When polar orthorhombic (Pca21) HfO2 with Mo on 6.25% of the cation sites and compensating vacancies on 3.12% of the cation sites (stress-free, one quasi-random Hf29Mo2O64 cell, uniform polarization reversal through the tetragonal structure) is calculated with r2SCAN+rVV10 (remark: this method missed its lab check; the tetragonal structure is distorted; real films switch at far lower fields), the intrinsic coercive field for forward switching, from the steepest slope of the energy path is 19.0 MV/cm and the E_c,int from the path's maximum slope, backward direction is 12.4 MV/cm.
We ran B2GP-PLYP-D3(BJ)//ωB97X-D3(BJ) on cleavage of the AlH2–vinyl bond upon electron attachment to the isolated molecule to give AlH2 and the C2H3⁻ anion (remark: not checked against measurements) and found that its thermodynamic threshold energy at 0 K is 3.28 eV.
When an O atom (in Cl3GeH2HfO3; bonded to Ge and Hf) of the adsorbed product of the step Ge-O-H* + HfCl4 → Ge-O-HfCl3* + HCl (earlier: GeCl4 binds at O-H and loses Cl as HCl, then H2O replaces the grafted group's Cl with OH, releasing HCl (three times)) on α-cristobalite SiO2(101) slab with single (Q3) silanols at a coverage of 4.9 nm⁻² (coverage 0.61 per nm²) is calculated with r2SCAN ΔSCF on r2SCAN+rVV10 geometries (remark: its lab check passed, but had no case like this; the product may have lower forms), the O 1s core-level binding energy (CLBE, from the surface's pre-adsorption vacuum level, aligned to one measured peak) is 536.97 eV, the XPS chemical shift of O 1s from the substrate component is -1.00 eV, the O 1s XPS shift due to initial-state effects, measured from the substrate's own peak is -0.14 eV and the final-state (screening) contribution to the O 1s binding energy shift from the substrate line is -0.86 eV.
When Cd-substituted perovskite SrTiO3 (1 Cd on Sr sites per 4 formula units) (stress-free, space group Cm, pseudocubic axes a ≤ b ≤ c) is calculated with r2SCAN+rVV10 (remark: this method missed its lab check; functionals disagree on how polar it is; the cell is polar, so this may be a frozen ferroelectric's response; omits the quantum motion that keeps real SrTiO3 non-polar), the a-axis soft-mode frequency is 29 cm-1, the frequency of the soft mode polarized along b is 97 cm-1, the soft TO mode frequency for E ∥ c is 79 cm-1, the a-axis soft-mode contribution normalized to the a-axis ionic dielectric constant is 0.98, the soft-mode dielectric strength normalised to the sum over all polar phonons (E ∥ b) is 0.19 and the soft-mode fraction of the ionic dielectric constant along c is 0.42.
We ran DD-PBE0 on HSE06 geometries on Cu_i in zinc-blende SiGe (an ordered alloy, charge 0, spin 1/2, about Td symmetry, nucleus: Ge with 4 Si at 2.40 Å, 4.81 Å from the atom with the most spin, mean of 4 alike) (remark: probably depends on the cell's size; the isotropic part lacks core polarization) and found that its a_iso(⁷³Ge) is -7.33 MHz and its anisotropic ⁷³Ge hyperfine coupling constant b (A∥ = a + 2b) is -0.08 MHz.
We ran PBEsol on r2SCAN geometries on Rh-for-Ta substitution in amorphous Ta50N32O18 (mean over sites) (remark: not checked against measurements; a learned potential made the glass; some hops differ from the host atom's; sites were chosen for an easy hop of the host's atom) and found that its attractive interaction energy with a neighbouring Ta vacancy (negative if repulsive) is -0.23 eV.
We ran r2SCAN+rVV10 on H2S adsorbed on bare CoSi2(111), ending in a Si-Co-Si trilayer (coverage 0.91 per nm², intact) (remark: at best metastable, as a reacted form is lower in r2SCAN+rVV10) and found that its minimum S-Co distance between adsorbate S and surface Co is 2.24 Å and its maximum change in S–H bond length upon adsorption is 0.020 Å.
When gaseous Hf(vinyl)4 (name: tetravinylhafnium) is calculated with binary-encounter-Bethe (BEB) theory on Hartree-Fock orbitals with an ωB97M-V threshold (remark: not checked against measurements; Hartree-Fock's electronic state may differ from DFT's), the peak electron-impact TICS is 24.0 Å² and the electron ionization (EI) cross-section peak energy is 70 eV.
We ran r2SCAN with HSE06 band edges on Mo_i in alpha-quartz GeO2 (remark: a lower state may be missing; less sure for a partly filled d or f shell; an unsure finite-size correction; the host's gap may be too narrow) and found that its double donor level (2+/+) above E_v is 3.33 eV and its double donor level (2+/+) below E_c is 2.15 eV.
We ran r2SCAN+rVV10 on the reaction O-H* + O-Hf(NEtMe)3* → (O)2Hf(NEtMe)2* + HNEtMe (later ligand exchange; following O-H* + Hf(NEtMe)4 → O-Hf(NEtMe)3* + HNEtMe; the grafted Hf is bonded to two O of the surface) on OH-covered a-InGaZnO4 with 6.9 OH nm⁻² (1.16 nm² cell) (remark: one patch of a glass that a learned potential made) and found that its ΔE_ZPE for the forward barrier, measured from the beginning of the path is -0.11 eV.
We ran r2SCAN-D4//ωB97X-D3(BJ) on the gas-phase electron-impact dissociative ionization SbOBr2 + e⁻ → O⁺ + SbBr2 + 2e⁻ (remark: not checked against measurements) and found that its thermodynamic threshold energy at 0 K is 16.80 eV.
We ran scalar-relativistic r2SCAN on a pair of neutral He and Cl atoms in vacuum (lowest electronic state found, classical scattering by the repulsive part of the potential, by centre-of-mass energy) (remark: not checked against measurements) and found that its diffusion cross-section Q⁽¹⁾ at E = 100 eV is 1.12 Å², its diffusion cross-section Q⁽¹⁾ at E = 300 eV is 0.536 Å², its diffusion cross-section Q⁽¹⁾ at E = 1000 eV is 0.178 Å² and its diffusion cross-section Q⁽¹⁾ at E = 3000 eV is 0.0514 Å².
When heavily cadmium-doped GaN (P63mc, 2.78% of the gallium replaced, 1.2×10²¹ dopant atoms/cm³) (periodic array of neutral dopants, at the undoped r2SCAN lattice, no spin-orbit coupling) is calculated with LAK on r2SCAN geometries (remark: not checked against measurements; its carriers are neither clearly free nor bound; the valence band edge is ill-defined), the doping-induced valence-band-edge shift ΔE_v for the lowest split component (minority spin) is -0.176 eV, the minority-spin spectral weight of the lowest level of the split valence band edge is 46 %, the doping-induced valence-band-edge shift ΔE_v for the second-lowest split component (minority spin) is 0.307 eV and the minority-spin spectral weight of the second-lowest VBM sublevel is 50 %.
We ran DFT-r2SCAN on a Ga atom (neighbours O at 1.85, 1.86 and 1.89 Å; nearest metal Ga at 2.99 Å; 1.91 Å from the defect) with the most spin in its sphere at an O vacancy (charge +1; the missing O was bonded to 3 Ga; nearest metals Ga at 1.9 Å, Ga at 2.0 Å, Ga at 2.5 Å, In at 3.2 Å and Ga at 3.3 Å) in amorphous In-Ga oxide (In:Ga = 1:2) (remark: not checked against measurements; a learned potential made the glass; it may ionize in a larger cell; this method's Ga and In couplings were 30 to 70% too small in two measured radicals; the isotropic part lacks core polarization; this form is never the stable one in HSE06) and found that its a_iso for ⁶⁹Ga is 2688 MHz, its smallest-magnitude principal value of the ⁶⁹Ga hyperfine tensor is 2621 MHz, its intermediate-magnitude ⁶⁹Ga A-tensor principal component is 2622 MHz and its largest-magnitude ⁶⁹Ga A-tensor principal component is 2820 MHz.
We ran r2SCAN+rVV10 on B3-type GaN with B at 8.33% cation-site occupancy (stress-free, one quasi-random Ga44B4N48 cell) (remark: not checked against measurements) and found that its a is 4.417 Å.
When the aqueous conversion of [Sb(H2SiO4)(OH)2(H2O)]⁻ (seesaw, singlet, ligand bound by 1 O, protonated at O ×2) to [Sb(H2SiO4)(OH)2]⁻ (trigonal pyramidal, singlet, ligand bound by 1 O, protonated at O ×2) (balanced by liquid water; ligand, in any protonation state: silicate) is calculated with PBE0-D3(BJ)/SMD//B3LYP-D4 with no outer waters (remark: not checked against measurements), the standard Gibbs energy change at 25 °C is 1.6 kJ mol⁻¹.
When the etch step (*Si)(*SiH)2SiH + H2O(g) → (*Si)(*SiH)SiH(OH) + *SiH2 (H2O breaking the Si-Si chain bond) on H-terminated Si(110) (one H per surface Si atom) (1.25 nm² cell) is calculated with HSE06-D3(BJ)//r2SCAN+rVV10 with a CCSD(T) cluster correction (remark: not checked against measurements), the adsorption energy E_ads before reaction (negative = exothermic) is -0.11 eV and the energy change on forming the product from the separated reactants is 0.23 eV.
We ran RPBE on Pt diffusion along the Σ9 (221)[1-10] symmetric tilt grain boundary in fcc Cu (remark: the same calculation in r2SCAN missed its lab check; may depend on the cell's width) and found that its minimum activation energy over directions, referenced to bulk diffusion is -1.12 eV and its minimum Q_gb plus segregation energy, relative to lattice diffusion is -1.18 eV.
When F_O in amorphous In-Ga oxide (In:Ga = 1:5) (at an O site originally bonded to Ga at 1.83 Å, Ga at 1.95 Å, Ga at 1.95 Å, Fermi level at the conduction band minimum, against ½F2 and ½O2) is calculated with HSE06 (relaxed in HSE06) (remark: a learned potential made the glass; not checked against measurements; one site in one model), the defect formation energy, q = +1 is -0.49 eV and the defect formation energy, q = -1 is 0.64 eV.
We ran HSE06 on r2SCAN+rVV10 geometries on a free-standing (101) film of 8 cation layers cut from polar orthorhombic (Pca21) ZrO2 (polar axis c, bare) (remark: this method missed its lab check; it may have no barrier to the lower form; only metastable; the k-mesh can miss a band edge) and found that its ionization energy from the bulk VBM at the positive polar surface is 6.57 eV and its bulk-referenced IP on the negative side of the polarization is 8.41 eV.
We ran r2SCAN+rVV10 on wurtzite AlN alloyed with Lu at 8.33% of the cation sites ((0001) film at +1% biaxial strain, one quasi-random Al44Lu4N48 cell, single domain) (remark: not checked against measurements) and found that its piezoelectric modulus e33 is 1.92 C/m², its piezoelectric modulus e31 is -0.60 C/m², its piezoelectric modulus e15 is -0.24 C/m² and its effective piezoelectric stress coefficient e31,f of a clamped film is -1.33 C/m².
When gaseous Ga(OEt)3 (name: triethoxogallium) is calculated with ωB97M-V//ωB97X-D3(BJ), the O 2p component of the MO emptied upon vertical ionization is 74 %, the C 2p component of the MO emptied upon vertical ionization is 14 %, the H 1s component of the MO emptied upon vertical ionization is 8 % and the RMS radius of the orbital vacated by vertical ionization is 1.9 Å.
We ran PW6B95-D3(BJ)//ωB97X-D3(BJ) on the reactant complex of the gas-phase reaction Hf(MeCp)2(CH3)2 + HOSiH2OSiH2OH → Hf(OSiH2OSiH2OH)(MeCp)(CH3)2 + MeCpH (singlet; second reactant: a molecular model of a pair of neighbouring silanols; surface modeled: silica; MeCpH: 1-methylcyclopentadiene) (remark: not checked against measurements) and found that its enthalpy change from the free reactants at 298 K is -35.1 kJ mol⁻¹.
When a pair of neutral He and La atoms in vacuum (lowest electronic state found, head-on collision, by centre-of-mass energy) is calculated with scalar-relativistic MP2 (remark: not checked against measurements), the minimum interatomic separation R_min in a collision at 1 eV is 1.967 Å, the minimum interatomic separation R_min in a collision at 3 eV is 1.645 Å, the minimum interatomic separation R_min in a collision at 10 eV is 1.311 Å, the minimum interatomic separation R_min in a collision at 30 eV is 1.000 Å, the minimum interatomic separation R_min in a collision at 100 eV is 0.710 Å and the minimum interatomic separation R_min in a collision at 300 eV is 0.487 Å.
When a free-standing 0.45 nm diameter [0001] nanowire of Pd2Si (P-62m) (4 atoms per repeat, as Pd2Si2) is calculated with DFT-r2SCAN (remark: partly reconstructed from the ideal cut; another spin state competes), the smearing-broadened DOS(E_F) for an in-gap Fermi level is 0.0009 states/(eV atom).
We ran r2SCAN with semicore states on an In atom (bonded to 6 O at 2.11 to 2.42 Å) in amorphous In-Ga-Zn-O (In:Ga:Zn = 4:1:1) (defect-free, quenched sample 4) (remark: such values missed their lab check, which had only other elements; a learned potential made the glass) and found that its ¹¹⁵In nuclear quadrupole coupling constant (C_Q) is -104 MHz.
When the reaction RuCpEt(CO)2 → C9H9O2Ru* + H* (by C-H scission; RuCpEt(CO)2 = dicarbonyl(cyclopentadienyl)(ethyl)ruthenium) on bare (110) face of tungsten (1.13 nm² cell) is calculated with RPBE//r2SCAN+rVV10 (remark: not checked against measurements), the reaction energy to the adsorbed products relative to the separated reactants (annealed surface) is -1.95 eV.
When a Cl atom (bonded to W) of intact adsorbed WCl5 on bare RuAl(110) (coverage 1.00 per nm²) is calculated with RPBE ΔSCF on r2SCAN+rVV10 geometries (remark: its lab check passed, but had no case like this; at best metastable, as a reacted form is lower; a charge-transfer final state, so the main line may lie higher), the Cl 2p3/2 BE (vs. E_F, one-point calibration to experiment) is 197.41 eV.
We ran PBE0-D3(BJ) on r2SCAN+rVV10 geometries on one Xe atom in hydrogenated amorphous silicon carbide (SiC:H) with 42% H (modelled as Si40C44H60) (at one cell's lowest site, centred 2.87 Å from the nearest atom of the undisturbed glass, closest contact Xe to H 2.90 Å) (remark: not checked against measurements; the glass is a bond-switching model) and found that its solution energy E_sol (gas-phase reference, negative = bound) is -0.47 eV.
When O_i in monoclinic HfO2 (P2_1/c) (charge -1, spin 1/2, about C1 symmetry, nucleus: O with 1 O at 2.03 Å and 3 Hf at 2.08 to 2.20 Å, 2.03 Å from the atom with the most spin) is calculated with DD-PBE0 on HSE06 geometries (remark: this charge is never the stable one), the isotropic part of the ¹⁷O hyperfine tensor is -50.3 MHz, the anisotropic ¹⁷O hyperfine coupling constant b (A∥ = a + 2b) is -63.8 MHz, the quadrupolar coupling constant χ of oxygen-17 is -3.99 MHz and the spin-up minus spin-down electron count in the atom's Voronoi cell is 0.376 electrons.
We ran DFT-r2SCAN on a Ga atom (bonded to 5 O; to 4 O without the defect; 3.87 Å from the defect) at interstitial H (charge -1; as H on metal; nearest metals In at 1.8 Å, In at 2.2 Å, Ga at 2.3 Å, In at 2.6 Å and Ga at 3.5 Å) in amorphous indium gallium oxide with an atomic In:Ga ratio of 2:1 (remark: such values missed their lab check; a learned potential made the glass; usually not the lowest form at this charge) and found that its gallium-71 quadrupolar coupling C_Q is 27.2 MHz and its electric-field-gradient (EFG) asymmetry η is 0.69.
When LaRu2Si2 (I4/mmm) (r2SCAN structure) is calculated with DFT-r2SCAN, the (ρ₀λ)_a, constant mean free path is 24.9 ×10⁻¹⁶ Ω m², the product of bulk resistivity and electron mean free path for current along c, with constant mean free path is 10.3 ×10⁻¹⁶ Ω m² and the ρ·λ (constant-MFP model, with ρ taken as 3/Tr σ) is 16.9 ×10⁻¹⁶ Ω m².